Simulation summary

formula & symmetry & functional & result \\
\hline
Th2Zn17-type Sm$_{2}$Fe$_{15}$Al$_{2}$ & - & DFT (r2SCAN) & number of electrons in occupied 5d states per Sm atom 2.5; occupied Sm 5d band centre relative to E$_{F}$ -2.16 eV; number of electrons in occupied 3d states per Fe atom 6.7; occupied Fe 3d band centre relative to E$_{F}$ -2.44 eV; number of electrons in occupied 3p states per Al atom 2.6; occupied Al 3p band centre relative to E$_{F}$ -3.75 eV \\
VPO$_{4}$·2H$_{2}$O & P2$_{1}$/c, No. 14 & r²SCAN+U & C$_{46}$ 1.7 GPa \\
Sr$_{2}$OsO$_{5}$ & Pnma, No. 62 & DFT (r2SCAN) & mean atoms-in-molecules (AIM) basin volume for Sr 16.2 Å³; mean atoms-in-molecules (AIM) basin volume for Os 9.8 Å³; mean atoms-in-molecules (AIM) basin volume for O 13.2 Å³ \\
SrMg$_{11}$Ag & C2/m, No. 12 & DFT (r2SCAN) & (ρλ)_max (worst transport axis) 16.4 ×10⁻¹⁶ Ω m² \\
ZrOsSi & Pnma, No. 62 & DFT (r2SCAN) & mean atomic volume 16.2 Å^3/atom \\
Rb2PuO2F4 & C2/m & r²SCAN+U & mean atomic volume 17.8 Å^3/atom \\
CsF$_{4}$ & P2$_{1}$/c, No. 14 & DFT (r2SCAN) & mean net atomic charge of Cs from Bader analysis 0.96 e; mean net atomic charge of F from Bader analysis -0.24 e \\
La$_{2}$Ni$_{4}$GaSn$_{3}$ & P$\bar{4}$m2, No. 115 & DFT (r2SCAN) & lanthanum 5d density of states at the Fermi energy per eV per lanthanum atom 0.85; lanthanum 4f density of states at the Fermi energy per eV per lanthanum atom 0.084; nickel 3d density of states at the Fermi energy per eV per nickel atom 0.67; gallium 4s density of states at the Fermi energy per eV per gallium atom 0.034; gallium 4p density of states at the Fermi energy per eV per gallium atom 0.50; tin 5s density of states at the Fermi energy per eV per tin atom 0.032 \\
Ta$_{5}$Nb$_{4}$Fe & P4/mmm, No. 123 & DFT (r2SCAN) & volume scaling exponent of the magnetic moment 2.61; modulus of hydrostatic compression 187 GPa \\
Ag2SnBi & P4/mmm & DFT (r2SCAN) & energy width ΔE of the hyperbolic window 0.00 eV; mean interband ε″ (800–2500 nm) 49 \\
Ca$_{2}$CdUS$_{6}$ & R3, No. 146 & r²SCAN+rVV10 & E$_{form}$ -1.59 eV atom⁻¹ \\
LiGdPo2 & R-3m & r²SCAN+rVV10 & zz component of the Li electric-field-gradient tensor in its principal axis system 0.00 ×10²¹ V/m²; zz component of the Gd electric-field-gradient tensor in its principal axis system -0.60 ×10²¹ V/m²; asymmetry parameter of the electric field gradient at Gd 0.13; absolute value of eQV_zz/h at the gadolinium nucleus 18.5 MHz; highest pure quadrupole resonance frequency of gadolinium 9.25 MHz; zz component of the Po electric-field-gradient tensor in its principal axis system 0.74 ×10²¹ V/m² \\
Cu8Sn & I4/mmm & DFT (r2SCAN) & computed E$_{gap}$ 0.00 eV \\
LaSc$_{4}$Cu$_{5}$ & P4/mmm, No. 123 & DFT (r2SCAN) & bulk elastic modulus 86 GPa \\
V5B2S & I4/mcm & DFT (r2SCAN) & mean atoms-in-molecules (AIM) basin volume for V 9.7 Å³; mean atoms-in-molecules (AIM) basin volume for B 10.2 Å³; mean atoms-in-molecules (AIM) basin volume for S 15.8 Å³ \\
TmOs$_{2}$ & P6$_{3}$/mmc, No. 194 & DFT (r2SCAN) & E$_{form}$ -0.43 eV atom⁻¹ \\